First-principles data

Ti₅In₆ (Immm), neutral Ti vacancy (site 2 of 3), 33-site supercell by DFT-LDA → density of states within about 0.4 eV of the Fermi energy 0.888 states/eV per atom
Sn₃Ge₂Si₇ (Cm), As atom occupying a Ge lattice site (next to 4 Si), 1/6 substitution by r2SCAN meta-GGA → a-axis length 13.40 Å, cell parameter along the b axis 4.068 Å, unit cell dimension c 11.52 Å, mean dopant-site bond length (CN = 4) 2.467 Å, change in average atomic volume -0.007 %
Ru4GeSi3 (P4/mmm), Ga substituting for Ge, 1 in 4 by r2SCAN meta-GGA (remark: doubtful) → energy of substitution -0.61 eV
Cu2ZnSiSe2Te2 (Fmm2) by PET-OMAD-S (machine-learned potential) → Hill shear modulus 25.12 GPa, Hill-averaged Young's modulus 66.44 GPa, ν_VRH 0.322, polycrystalline longitudinal sound velocity 4.127 km s⁻¹, shear sound speed (polycrystalline) 2.113 km s⁻¹, Debye temperature Θ_D from the average sound velocity 246.5 K
ordered MgS₀.₂₅Te₀.₇₅ (Pmn2₁), Sb atom occupying a S lattice site, 1/4 substitution by MS1 → M_tot per cell 0.998 Bohr magnetons, largest local spin magnetic moment μ_spin 0.256 Bohr magnetons
Ti2FeCoSb2 (I-42d), neutral Fe vacancy, 24-atom cell, from the pure elements by PET-OMat-S (machine-learned potential) → ΔE_f 0.73 eV
Sc4AgCu2Zn (R-3m) by r2SCAN+SOC → density of states within about 0.4 eV of the Fermi energy 0.754 states/eV per atom
SrCaGe (P6̄2m), (101̄0) surface plane, t_film = 6.9 Å by DFT (PBEsol) → work function Φ 2.52 eV
akimotoite (MgSiO₃), Sb atom occupying a Si lattice site, 1/8 substitution by r2SCAN+D3(BJ)-ATM → energy of substitution 7.09 eV
Ti₃W₃Al₂ (R32), Cr atom occupying a W lattice site, 1/12 substitution by r2SCAN meta-GGA → density of states within about 0.4 eV of the Fermi energy 0.985 states/eV per atom
TaMnNiRh₅ (Pmmm) by r2SCAN+rVV10 (remark: doubtful: it includes the strain energy of another functional's geometry) → TaMnRh₆–TaMnNi₆ mixing energy (P4/mmm endmembers as reference) 3.631 meV atom⁻¹
NbPd₂, film, in (110) orientation,, slab thickness of about 9 Å by HSE12s → density of states within about 0.2 eV of the Fermi energy 0.563 states/eV per atom
ordered Cd₀.₂₅Zn₀.₇₅Se₀.₅Te₀.₅ (Cm), (010) surface plane, t_film = 6.3 Å by HISS (remark: doubtful: it includes the strain energy of another functional's geometry) → E_surf 0.31 J m-2
ordered CaZnSi₀.₅Ge₀.₅ (P6̄m2), (112̄0) surface plane, t_film = 8.4 Å by HSEsol → IP 3.84 eV
YSc₄AlN₆ (Pmmm), In atom occupying a Sc lattice site (site 1 of 2), 1/8 substitution by PET-OMat-S (machine-learned potential) → energy of substitution 4.45 eV
Li₂Cu₂TiS₄ (I4̄2m) by r2SCAN meta-GGA → a-axis length 5.502 Å, unit cell dimension c 11.27 Å, mass density 3.088 g/cm3, ⟨d_NN⟩ 2.316 Å, smallest interatomic separation 2.261 Å
Y2C3N6 (P-1), Ir substituting for Y, 1 in 6 by DFT-LDA (remark: doubtful: it includes the strain energy of another functional's geometry) → energy of substitution 8.38 eV
CsHO (Pnma) by DFT (PBEsol) → computed band gap 3.93 eV
Hf₄InC₂As (P6̄m2) by DFT (PBEsol) → bulk modulus K 154 GPa
NbMo3Co4Si4 (Pm) by HSE06 hybrid DFT → density of states within about 0.4 eV of the Fermi energy 0.364 states/eV per atom, NbCoSi–MoCoSi mixing energy (Pnma endmembers as reference) -7.784 meV atom⁻¹
Ta3W (P4/mmm), neutral N interstitial, 32-atom cell by r2SCAN meta-GGA → density of states within about 0.4 eV of the Fermi energy 0.928 states/eV per atom
CrMn2Ni (Fm-3m) by r2SCAN meta-GGA (remark: doubtful: the run may have ended in a false, metastable or unconverged electronic or spin state) → density of states within about 0.2 eV of the Fermi energy 0.445 states/eV per atom, spin polarization near E_F 75.34 %, largest local spin magnetic moment μ_spin 3.907 Bohr magnetons
ZrCoNiSn (F4̄3m), Ir atom occupying a Co lattice site, 1/8 substitution by vdW-DF-C09 → density of states within about 0.4 eV of the Fermi energy 0.905 states/eV per atom
V₉Mo₂ (C2/m) by HSE06 hybrid DFT → density of states within about 0.4 eV of the Fermi energy 0.938 states/eV per atom
HfNbTi₂C₄ (P1̄) by TM → density of states within about 0.4 eV of the Fermi energy 0.236 states/eV per atom
Mg₁₁MnB₄N₁₂ (Cm), near configuration by HSE06 hybrid DFT (remark: doubtful: the reference from which the result counts may be unsound) → pair association energy (negative favors association) -0.218 eV
beta-Ge₃N₄ (P6₃/m), Ni atom occupying a Ge lattice site, 1/18 substitution by HSE06 hybrid DFT → computed gap between the highest occupied and lowest unoccupied levels 0.697 eV, M_tot per cell 4 Bohr magnetons, largest local spin magnetic moment μ_spin 1.948 Bohr magnetons
Pt₂SnBi (P6̄m2) by r2SCAN+SOC → formation enthalpy -0.33 eV/atom
KHSe3 (P-1), (001) surface, 18.9 Å film by r2SCAN meta-GGA (remark: doubtful: it includes the strain energy of another functional's geometry) → E_surf 0.16 J m-2
TiWCr2N2 (P4mm), (110) surface, 8.3 Å film by r2SCAN+rVV10 → E_surf 2.39 J m-2
Rh₇In₃ (P1̄) by SG4 → density of states within about 0.4 eV of the Fermi energy 1.139 states/eV per atom
YAg₅Al₇ (C2), neutral Ag vacancy (next to 4 Ag and 6 Al), 26-site supercell by DFT (PBEsol) → density of states within about 0.4 eV of the Fermi energy 0.274 states/eV per atom